second intermediate along the pathway by which H3PO4 breaks the Al–As bond of AlCl2(H2O)-AsH2 (a cluster representing AlAs) in water, 3 further explicit waters, etchant at 1 mol/L, a path on which the metal first binds the new group; at this point: with the bond whole and a new group other than water on the metal; B3LYP-D4/C-PCM; Al–As distance to the leaving group: 2.727 Å
first transition structure for solution-phase (water) oxidation of the Al–As linkage of Al(OH)2(H2O)–AsH2, a cluster model of AlAs, by H2O2, 3 further explicit waters, etchant at 1 mol/L, multistep oxidation; at this point: Al-O forms; B3LYP-D4/C-PCM; Al–As distance to the leaving group: 2.459 Å; magnitude of the imaginary wavenumber: 58 cm⁻¹; forming Al–O bond distance: 2.735 Å; angle between the forming bond and the leaving-group bond: 82 °